Simulation summary

SrZrTeO₆ (P312); DFT (PBEsol); Voigt–Reuss–Hill shear modulus 41.94 GPa; Young's modulus (Voigt–Reuss–Hill average) 109.2 GPa; elastic constant C11 208.4 GPa; elastic constant C12 108.8 GPa; elastic constant C13 51.45 GPa
C8H18As2O4 (C2/m); r2SCAN+D3(BJ) (remark: doubtful); harmonic mean of the directional hole effective masses 4.103 m₀
Ru3OsTe4Se4 (C2/m), -0.75% uniaxial strain along [100]; DFT (r2SCAN); strain energy E_s 0.552 meV per atom; uniaxial stress (tension positive) -1.069 GPa
ZrTaRu₂ (P4/mmm), under uniaxial strain of +2.4% in the [100] direction, other dimensions fixed; r2SCAN+D3(BJ)-ATM; DOS near E_F (about ±0.2 eV) 0.861 states/eV per atom; average Fermi velocity 3.280 10⁵ m/s; strain energy E_s 11.01 meV per atom; uniaxial stress (tension positive) 8.337 GPa
MnFe (P6mm); HISS; magnetic moment per atom 3.40 μB per atom
MgSn₂O₃ (C2/m); r2SCAN+D3(BJ) (remark: doubtful); average electron effective mass 0.66 m₀
LiScPdGe (P4̄3m), ε_biax = -1.5% in the (111) plane; DFT (r2SCAN); a-axis lattice constant 6.359 angstrom; crystal density 5.968 g/cm3; average nearest-neighbor distance 2.627 angstrom; minimum first-shell distance around Ge 2.458 angstrom; largest Ge–ligand distance in the first coordination shell 2.882 angstrom; ε_zz (z normal to the (111) plane) 1.374 %
HgIrF₆ (R3̄); DFT (PBEsol); K_0 27 GPa
gamma-glycine (C2H5NO2) (P31), at 2 GPa; HSE06+D3; average electron effective mass 2.08 m₀
C₇H₁₀NO₅P (P1̄); HSE06+D3(BJ); lowest zone-center optical phonon frequency (negative if imaginary) 36.90 cm⁻¹
BaAg₂PbSSe₃ (Cm); hybrid DFT (HSE06); theoretical band gap 0.00 eV
SiC2N4 (Pn-3m); DFT (PBEsol); average electron effective mass 1.22 m₀
MgHf₂B₆ (P6/mmm); DFT (r2SCAN); mean atomic volume 9.8 Å^3/atom
Fe3Ir2PdNi6 (Pmm2), +1.2% biaxial strain in the (001) plane; DFT (PBEsol); theoretical band gap 0.00 eV
ordered ZrPtSe₂.₅Te₁.₅ (Pm); hybrid DFT (HSE06); theoretical band gap 0.00 eV
CoTeBr (P2₁/m); r2SCAN+rVV10; harmonic mean of the directional hole effective masses 1.542 m₀; Voigt–Reuss–Hill shear modulus 19.70 GPa; Young's modulus (Voigt–Reuss–Hill average) 49.70 GPa; Voigt-Reuss-Hill Poisson ratio ν_VRH 0.262